PBEsol gives the radium zirconium oxide RaZrO₃ (No. 221) an average high-frequency dielectric constant of 5.019, a static refractive index n(0) averaged over directions of 2.240 and an optical anisotropy Δn (n_e − n_o) of 0.000.

r2SCAN+D3(BJ)-ATM gives the zinc hafnium oxide ZnHfO₃ (No. 148) an average high-frequency dielectric constant of 4.330, a static refractive index n(0) averaged over directions of 2.081 and an optical anisotropy Δn (n_e − n_o) of -0.122.

r2SCAN+D3(BJ) gives Sr2ZnCdO2Te2 (Cm) an average high-frequency dielectric constant of 5.329 and a static refractive index n(0) averaged over directions of 2.308.

r2SCAN+D3(BJ)-ATM gives MgNaKSiS₄ (No. 23) an average high-frequency dielectric constant of 4.019 and a static refractive index n(0) averaged over directions of 2.005.

EV93 predicts that PbZnTe2 (P-4m2) has an average high-frequency dielectric constant of 8.904 and a static refractive index n(0) averaged over directions of 2.984.

PBEsol gives GaLaOSe₂ (No. 39) (remark: doubtful) an average high-frequency dielectric constant of 8.361 and a static refractive index n(0) averaged over directions of 2.892.

r2SCAN predicts that the cesium potassium rubidium fluoride CsKRb₃F₅ (No. 8) has an average high-frequency dielectric constant of 2.082 and a static refractive index n(0) averaged over directions of 1.443.

PBEsol gives the francium rubidium potassium hydride Fr₂Rb₃KH₆ (No. 8) an average high-frequency dielectric constant of 3.263 and a static refractive index n(0) averaged over directions of 1.806.